First-principles data

At the optB88-vdW level, In2ScGaAl4O12 in P1 shows a harmonic average of the effective mass of holes over crystal directions of 6.087 m_e.
According to PBE+D3(BJ), Bi2ScSbSe2Te4 in Pm has a harmonic average of the effective mass of holes over crystal directions of 0.183 m_e.